{"formula": "trigonal MgI₂(0001)/orthorhombic HfGeTe₄(010) heterointerface", "xc": "r2SCAN+rVV10 with HSE06 band edges", "valence band step from HfGeTe₄ to MgI₂ [eV]": -2.08, "conduction band step from HfGeTe₄ to MgI₂ [eV]": 1.41}
{"formula": "hexagonal BaAg₅(101̄0)/cubic ZrN(100) junction", "xc": "r2SCAN+rVV10", "separation work [J/m2]": 1.47, "shortest interatomic distance across the interface [Å]": 2.37, "interfacial contact potential [eV]": 2.02}
{"formula": "Fe₁₁Co₇Al₂", "sg": "P4/mmm, No. 123", "xc": "r²SCAN", "remark": "the magnetic order is undecided", "net spin moment [μB per atom]": 2.02}
{"formula": "Sr0.5Pb0.5Sn0.75Ti0.25O3/K0.5Ag0.5NbO3 on SrSnO3(001)", "xc": "a dielectric-dependent hybrid+SOC", "remark": "this method failed a lab check: barrier for electrons", "conduction band step from Sr₀.₅Pb₀.₅Sn₀.₇₅Ti₀.₂₅O₃ to K₀.₅Ag₀.₅NbO₃ [eV]": -1.57}
{"formula": "hexagonal AlN(112̄0)/cubic BeSe(110) junction", "xc": "r2SCAN+rVV10", "separation work [J/m2]": 0.889, "shortest interatomic distance across the interface [Å]": 1.60, "interfacial dipole energy [eV]": -1.60}
{"formula": "cubic Xe(111)/hexagonal CuAlO₂(101̄0) junction", "xc": "r2SCAN+rVV10", "separation work [J/m2]": 0.204, "shortest interatomic distance across the interface [Å]": 3.42, "interfacial dipole energy [eV]": -0.187}
{"formula": "ErZrIr6", "sg": "P4/mmm", "xc": "r²SCAN", "shear modulus G [GPa]": 133, "Young modulus [GPa]": 341}
{"formula": "tetragonal CrO₂(100)/AlB2-type YSi₂(101̄0) junction", "xc": "r2SCAN+rVV10", "separation work [J/m2]": 3.05, "shortest interatomic distance across the interface [Å]": 1.68, "interfacial contact potential [eV]": 1.91}
{"formula": "cubic LiI(100)/tetragonal Sr₄As₂O(001) heterointerface", "xc": "r2SCAN+rVV10 with HSE06 band edges", "valence band step from Sr₄As₂O to LiI [eV]": -1.32, "conduction band step from Sr₄As₂O to LiI [eV]": 1.89}
{"formula": "P-3m1 Ta2C(01-11) on Fm-3m MgO(100)", "xc": "r2SCAN+rVV10", "remark": "this method failed a lab check: work of separation", "separation work [J/m2]": 1.24}
{"formula": "Hf₂ReAl", "sg": "Fm3̄m, No. 225", "xc": "r²SCAN", "calculated bandgap [eV]": 0.00}
{"formula": "Cu(001)/Ca-terminated CaSnO₃(010) stack", "xc": "r2SCAN+rVV10", "metal–substrate distance [Å]": 2.21}
{"formula": "cubic La₂Hf₂O₇(110)/cubic PbSe(110) junction", "xc": "r2SCAN+rVV10", "separation work [J/m2]": 0.433, "shortest interatomic distance across the interface [Å]": 2.33, "interfacial dipole energy [eV]": -0.487}
{"formula": "cubic MgAl₂O₄(110)/rhombohedral BaTiO₃(112̄0) heterointerface", "xc": "r2SCAN+rVV10 with HSE06 band edges", "valence band step from BaTiO₃ to MgAl₂O₄ [eV]": -0.493, "conduction band step from BaTiO₃ to MgAl₂O₄ [eV]": 3.11}
{"formula": "Fm-3m PbF2(111) on F-43m GaAs(111)A, fit 3", "xc": "r2SCAN+rVV10 with HSE06 band edges", "valence band step from GaAs to PbF₂ [eV]": -3.99, "conduction band step from GaAs to PbF₂ [eV]": 0.133}
{"formula": "cubic MgSe₂(110)/hexagonal MoTe₂(0001) junction", "xc": "r2SCAN+rVV10", "separation work [J/m2]": 0.311, "shortest interatomic distance across the interface [Å]": 2.89, "interfacial dipole energy [eV]": 0.344}
{"formula": "tetragonal HgI₂(001)/triclinic Ca₂V₂O₇(100) heterointerface", "xc": "r2SCAN+rVV10 with HSE06 band edges", "valence band step from Ca₂V₂O₇ to HgI₂ [eV]": 1.67, "conduction band step from Ca₂V₂O₇ to HgI₂ [eV]": -1.07}
{"formula": "PbFCl-type BaHCl(001) covered by hexagonal Sr(0001)", "xc": "r2SCAN+rVV10 with HSE06 band edges", "remark": "this method failed a lab check: a barrier's change between two metals on one substrate", "n-type SBH [eV]": 0.210, "p-type SBH [eV]": 4.22}
{"formula": "hexagonal BN(0001) covered by trigonal SiTe₂(0001), lattice match 2", "xc": "r2SCAN+rVV10 with HSE06 band edges", "remark": "this method failed a lab check: a barrier's change between two metals on one substrate", "n-type SBH [eV]": 3.63, "p-type SBH [eV]": 1.89}
{"formula": "cubic LiZn(111)/fcc Cu(111) junction", "xc": "r2SCAN+rVV10", "separation work [J/m2]": 2.00, "shortest interatomic distance across the interface [Å]": 2.39, "interfacial contact potential [eV]": -1.99}
{"formula": "chalcopyrite AgInTe₂(001) covered by tetragonal Ti₅Si₄(001)", "xc": "r2SCAN+rVV10 with HSE06 band edges", "remark": "this method failed a lab check: a barrier's change between two metals on one substrate", "n-type SBH [eV]": 0.276, "p-type SBH [eV]": 0.521}
{"formula": "Fm-3m BaTe(100) on P63mc CdS(11-20)", "xc": "r2SCAN+rVV10", "separation work [J/m2]": 0.815, "shortest interatomic distance across the interface [Å]": 2.94, "interfacial dipole energy [eV]": -1.74}
{"formula": "PbZr₀.₅Ti₀.₅O₃–KTaO₃ heterointerface grown on YLuO₃(001)", "xc": "a dielectric-dependent hybrid+SOC", "valence band step from KTaO₃ to PbZr₀.₅Ti₀.₅O₃ [eV]": 0.889, "calculated Eg(PbZr₀.₅Ti₀.₅O₃) [eV]": 3.16, "calculated Eg(KTaO₃) [eV]": 3.61}
{"formula": "fcc Au(111)/cubic K₂O(111) junction", "xc": "r2SCAN+rVV10", "shortest interatomic distance across the interface [Å]": 3.16, "interfacial dipole energy [eV]": 3.14}
{"formula": "cubic CaS(100) covered by L12 ThRh₃(110), lattice match 2", "xc": "r2SCAN+rVV10 with HSE06 band edges", "remark": "this method failed a lab check: a barrier's change between two metals on one substrate", "n-type SBH [eV]": 1.03, "p-type SBH [eV]": 2.36}
{"formula": "tetragonal CrO₂(100)/bcc V(100) junction, lattice match 2", "xc": "r2SCAN+rVV10", "separation work [J/m2]": 4.71, "shortest interatomic distance across the interface [Å]": 1.74, "interfacial contact potential [eV]": 2.59}
{"formula": "R-3 La4Ti3O12(0001) on P63/mmc BaNiO3(10-10)", "xc": "r2SCAN+rVV10", "separation work [J/m2]": 1.04, "shortest interatomic distance across the interface [Å]": 2.65, "interfacial dipole energy [eV]": 1.13}
{"formula": "hexagonal AlN(112̄0)/α-SeO₂(100) heterointerface", "xc": "r2SCAN+rVV10 with HSE06 band edges", "valence band step from SeO₂ to AlN [eV]": 1.59, "conduction band step from SeO₂ to AlN [eV]": 2.21}
{"formula": "cubic TaN(100)/rock-salt MgO(100) junction", "xc": "r2SCAN+rVV10", "remark": "this method failed a lab check: work of separation", "separation work [J/m2]": 0.686}
{"formula": "cubic TaN(100)/orthorhombic AlO₂H(100) junction", "xc": "r2SCAN+rVV10", "remark": "this method failed a lab check: work of separation", "separation work [J/m2]": 0.462}
{"formula": "orthorhombic LaRh(010)/tetragonal CdSnAs₂(100) junction, lattice match 2", "xc": "r2SCAN+rVV10", "shortest interatomic distance across the interface [Å]": 2.44, "interfacial dipole energy [eV]": -1.91}
{"formula": "monoclinic HfO₂(101̄) covered by tetragonal TiAl₃(112)", "xc": "r2SCAN+rVV10 with HSE06 band edges", "remark": "this method failed a lab check: a barrier's change between two metals on one substrate", "n-type SBH [eV]": 1.63, "p-type SBH [eV]": 4.04}